First-principles data

Calculations on a Cl atom (bonded to Si, and to Ru of the surface; one of 3 alike) of intact adsorbed SiCl4 on bare Ru(0001) slab (θ = 0.99 nm⁻²) with RPBE ΔSCF on r2SCAN+rVV10 geometries (remark: not checked against measurements; at best metastable, as a reacted form is lower) yield a chemical shift of the chlorine 2p3/2 binding energy relative to chlorine bonded to silicon in SiCl$_{4}$ vapour, corrected by adding the work function of the adsorbate-free surface of -1.15 eV.

Calculations on a Cl atom (bonded to Ta; Cl-Ta 2.31 Å; one of 4 alike) of intact adsorbed TaCl5 on a-SiO$_{2}$ (4.1 Si-CH$_{3}$/nm²) (θ = 0.69 nm⁻²) with PBEsol ΔSCF on r2SCAN+rVV10 geometries (remark: not checked against measurements; one small patch, and a learned potential made the glass) yield a Cl 2p3/2 core-level shift relative to Cl bonded to Ta in gas-phase TaCl$_{5}$ (heavy-atom neighbor at 2.27 Å) of -2.13 eV.

With PBEsol ΔSCF on r2SCAN+rVV10 geometries, we obtain for a Cl atom (bonded to 2 Al of the surface) of reacted AlCl3 (split into AlCl2 (on Al and N) and Cl (on Al)) on bare AlN (10$\bar{1}$0) substrate (θ = 1.08 nm⁻²) (remark: not checked against measurements; other products may be lower) a ΔBE(Cl 2p3/2) vs. Cl bonded to Al in AlCl$_{3}$(g) of -2.69 eV.

With HSE06 ΔSCF on r2SCAN+rVV10 geometries, we obtain for a Cl atom (bonded to Ta; Cl-Ta 2.44 Å) of intact adsorbed TaCl5 on bare, unpassivated (0001) surface of the α polymorph of Al$_{2}$O$_{3}$ (θ = 0.73 nm⁻²) (remark: not checked against measurements) a Cl 2p3/2 core-level shift relative to Cl bonded to Ta in gas-phase TaCl$_{5}$ (heavy-atom neighbor at 2.27 Å) of -3.42 eV.

Calculations on a Cl atom (in Cl3Nb; bonded to Nb; Cl-Nb 2.31 Å) of reacted NbCl5 (split into Cl3Nb (on Al and Ru) and 2 × Cl (on Al and Ru)) on bare RuAl (110) substrate (θ = 1.00 nm⁻²) with PBEsol ΔSCF on r2SCAN+rVV10 geometries (remark: not checked against measurements; other products may be lower) yield a core-level shift (CLS) of Cl 2p3/2, after addition of the surface's pre-adsorption work function, with respect to the mean over the distinct Cl atoms bound to Nb in the free NbCl$_{5}$ molecule of -2.66 eV.

Calculations on a Cl atom (bonded to Si of the surface) of reacted BCl3 (split into BCl2 (on N and Si) and Cl (on Si)) on β-Si$_{3}$N$_{4}$ (0001) surface without adsorbates (θ = 0.67 nm⁻²) with r2SCAN ΔSCF on r2SCAN+rVV10 geometries (remark: not checked against measurements; the surface is metastable, as it has a lower form; other products may be lower) yield a ΔBE(Cl 2p3/2) vs. Cl bonded to B in BCl$_{3}$(g) of -1.69 eV, an initial-state contribution to the Cl 2p3/2 core-level shift relative to Cl bonded to B in gas-phase BCl$_{3}$ of -0.26 eV and an electronic relaxation part of the chlorine 2p3/2 XPS shift, referenced to Cl attached to B in BCl$_{3}$ vapour of -1.43 eV.

With PBEsol ΔSCF on r2SCAN+rVV10 geometries, we obtain for a Cl atom (bonded to 2 In of the surface) of reacted SiMe3Cl (split into C3H9Si (on O) and Cl (on In)) on clean bixbyite In$_{2}$O$_{3}$(111) surface (θ = 0.56 nm⁻²) (remark: not checked against measurements; other products may be lower) a Cl 2p3/2 XPS chemical shift from Cl bound to Si in gas-phase chlorotrimethylsilane (TMSCl) of -1.78 eV.

Calculations on a Cl atom (in Cl3Hf; bonded to Hf; one of 2 alike) of the adsorbed product of the step O-H* + HfCl4 → O-HfCl3* + HCl on am-InGaZnO$_{4}$ with a surface OH concentration of 6.9 per nm² (θ = 0.86 nm⁻²) with HSE06 ΔSCF on r2SCAN+rVV10 geometries (remark: not checked against measurements; one small patch, and a learned potential made the glass; the surface is metastable, as it has a lower form; the product may have lower forms) yield a ΔBE(Cl 2p3/2) vs. Cl bonded to Hf in HfCl$_{4}$(g) of -2.09 eV.

With HSE06 ΔSCF on r2SCAN+rVV10 geometries, we obtain for a Cl atom (in Cl3In; bonded to In, and to Si of the surface) of reacted InCl3 (inserted into a surface Si-Si bond) on hydrogen-passivated Si(100)-2×1 surface with a single H on every dimer atom (θ = 0.85 nm⁻²) (remark: not checked against measurements; other products may be lower) a ΔBE(Cl 2p3/2) vs. Cl bonded to In in InCl$_{3}$(g) of -1.54 eV.

With RPBE ΔSCF on r2SCAN+rVV10 geometries, we obtain for a Cl atom (in Cl2Si; bonded to Si, and to Ir of the surface) of reacted SiHCl3 (split into Cl2Si (on Ir and O), H (on O) and Cl (on Ir)) on Ir(111), with a quarter layer of O in fcc hollows (2×2) (coverage 0.98 per nm²) (remark: not checked against measurements; other products may be lower) a chemical shift of the chlorine 2p3/2 binding energy relative to chlorine bonded to silicon in SiHCl$_{3}$ vapour, corrected by adding the work function of the adsorbate-free surface of -2.08 eV.

Calculations on a Cl atom (bonded to 3 Mo of the surface; one of 4 alike) of reacted MoCl5 (split into ClMo (on Mo) and 4 × Cl (on Mo)) on bare Mo(110) (coverage 0.89 per nm²) with PBEsol ΔSCF on r2SCAN+rVV10 geometries (remark: not checked against measurements; other products may be lower) yield a chemical shift of the chlorine 2p3/2 binding energy relative to chlorine bonded to hydrogen in HCl vapour, corrected by adding the work function of the adsorbate-free surface of -3.20 eV.

Calculations on a Cl atom (bonded to Mo; accepting an H bond from O) of intact adsorbed MoO2Cl2 on am-HfO$_{2}$ with a surface OH concentration of 6.7 per nm² (θ = 0.84 nm⁻²) with r2SCAN ΔSCF on r2SCAN+rVV10 geometries (remark: not checked against measurements; one small patch, and a learned potential made the glass) yield a ΔBE(Cl 2p3/2) vs. Cl bonded to Mo in MoO$_{2}$Cl$_{2}$(g) of -3.40 eV, an initial-state contribution to the Cl 2p3/2 core-level shift relative to Cl bonded to Mo in gas-phase MoO$_{2}$Cl$_{2}$ of -2.18 eV and an electronic relaxation part of the chlorine 2p3/2 XPS shift, referenced to Cl attached to Mo in MoO$_{2}$Cl$_{2}$ vapour of -1.22 eV.

Calculations on a Cl atom (bonded to Si; Cl-Si 2.09 Å) of intact adsorbed Si2Cl6 on pristine (001) facet of C54-type TiSi$_{2}$ (θ = 0.64 nm⁻²) with RPBE ΔSCF on r2SCAN+rVV10 geometries (remark: not checked against measurements; the thin slab distorts; the surface is metastable, as it has a lower form; partly dissociated, with a bond stretched by over 18%; at best metastable, as a reacted form is lower; a bond of the surface opens) yield a chemical shift of the chlorine 2p3/2 binding energy relative to chlorine bonded to silicon in Si$_{2}$Cl$_{6}$ vapour, corrected by adding the work function of the adsorbate-free surface of -3.61 eV.

With RPBE ΔSCF on r2SCAN+rVV10 geometries, we obtain for a Cl atom (in Cl2HSi; bonded to Si, and to Ni of the surface) of reacted SiHCl3 (split into Cl2HSi (on Ni and Si) and Cl (on Si)) on clean NiSi(010) slab (Miller indices referred to the Pnma cell with b shortest) (θ = 0.89 nm⁻²) (remark: not checked against measurements; the thin slab distorts; the surface is metastable, as it has a lower form; other products may be lower) a chemical shift of the chlorine 2p3/2 binding energy relative to chlorine bonded to silicon in SiHCl$_{3}$ vapour, corrected by adding the work function of the adsorbate-free surface of -2.40 eV.